[transition-state theory on r2SCAN+rVV10] Si(100)-(2×1), with one F on each dimer atom, etch step F2(g) → F (on a further Si and a further Si) + F (on a further Si), with the surface's Si-Si parted (the first reaction of F2 near the Si-O back bond of (*O)2(*SiF)SiF; O inserted in two of its back bonds), 1.18 nm² cell (remark: this method missed its lab check on barriers; another bond may react more easily; the saddle may be that of another motion): log10 of the reaction rate per free site in s⁻¹ from the gas phase at 1 Torr and 250 °C = 4.6, log10 of the reaction rate per free site in s⁻¹ from the gas phase at 1 Torr and 600 °C = 4.4
[transition-state theory on ωB97M-V//r2SCAN+rVV10] hydroxylated (101) surface of α-cristobalite SiO₂, 4.9 OH nm⁻², all single silanols, reaction O-H* + SiH4 → O-SiH3* + H2 (first ligand exchange), 1.63 nm² supercell (remark: r2SCAN+rVV10 missed its lab check on barriers): log10 of the reaction rate per free site in s⁻¹ from the gas at 1 Torr and 100 °C = -17.7, log10 of the reaction rate per free site in s⁻¹ from the gas at 1 Torr and 200 °C = -13.5, log10 of the reaction rate per free site in s⁻¹ from the gas at 1 Torr and 300 °C = -10.7, log10 of the reaction rate per free site in s⁻¹ from the gas at 1 Torr and 400 °C = -8.7, log10 k_ads→TS (k in s⁻¹) at 100 °C = -11.5, log10 k_ads→TS (k in s⁻¹) at 200 °C = -6.8